First-principles data

Task: estimate the DFT (PBE) result for BiCd<sub>2</sub> (P6/mmm).
Answer: density of states within about 0.2 eV of the Fermi level 0.488 states/eV per atom and mean Fermi velocity 9.339 10⁵ m/s